wurtzite GaN in P63mc, F on N's site next to Ge on Ga's site, charge +1, Cs symmetry / HSE06 at r²SCAN's lattice / mean distance from F to 3 Ga neighbours (for the defect's F): 2.036 Å